First-principles data

Sr7CuTi6Ir2O24 (Cm)
functional: r2SCAN
remark: the magnetic order is undecided
net magnetic moment: 0.07 μB/atom

monoclinic BaTi5O11 (barium titanium oxide) (P2_1/c)
functional: HSE06
theoretical band gap: 4.29 eV

tetragonal Ca7Ti8SnO24 (calcium titanium tin oxide) (I-4m2), (112)-oriented surface
functional: r2SCAN
surface energy: 1.30 J/m2

orthorhombic Mn-Fe-Al compound Mn4Fe3Al (Pmmm)
functional: r2SCAN
remark: the magnetic order is undecided
net magnetic moment: 0.00 μB/atom